DFT results

When one germanium atom incorporated on the silicon sublattice of CoSi2 at 3.8 Å below the Co/Si-terminated (110) face is calculated with rev-vdW-DF2, the Ge z-coordinate relative to the top atoms of the clean slab (positive towards vacuum) is -3.77 Å, the off-center displacement of Ge is 0.03 Å, the minimum Ge–Co interatomic distance is 2.35 Å, the minimum Ge–Si interatomic distance is 2.69 Å, the Bader charge on Ge is 0.22 e and the maximum host-atom displacement is 0.08 Å.